First-principles data

When on Rh(211), the step BH2OC(CH3)(CHC(CH3)(O))(a) → acac(a) + BH2(a) (acac: acetylacetonate) is calculated with harmonic transition-state theory on r2SCAN+rVV10//rev-vdW-DF2 (remark: the same calculation in rev-vdW-DF2 missed its lab check on barriers; a lower, chelated state may have been missed; the slab's lower magnetic state isn't used), the log10 of the forward rate constant in s⁻¹ (200 °C) is 4.1, the log10 of the forward rate constant in s⁻¹ (300 °C) is 5.7 and the log10 of the forward rate constant in s⁻¹ (400 °C) is 6.9. When the dissociation of adsorbed CH3CH2OH into adsorbed CH2CH2OH and H on Cl-precovered Ir(111) (7.8 Cl atoms per nm²) (1.03 nm² surface supercell) is calculated with harmonic transition-state theory on r2SCAN+rVV10//rev-vdW-DF2 (remark: the same calculation in rev-vdW-DF2 missed its lab check on clean surfaces' barriers; the layer rearranges into a higher form than its reference, and a lower one may exist; the barrier may be too high, as the path starts above the reactants' lowest state; the search may have missed a lower arrangement of the layer), the log10 of the forward rate constant in s⁻¹ (200 °C) is -2.0, the log10 of the forward rate constant in s⁻¹ (300 °C) is 0.3, the log10 of the forward rate constant in s⁻¹ (400 °C) is 2.0 and the log10 of the backward rate constant in s⁻¹ (300 °C, per site at unit coverages) is 10.1.